Calculations on Ag2 S3 Te1 (P-1) with DFT-HSE06 yield a computed band gap of 1.56 eV.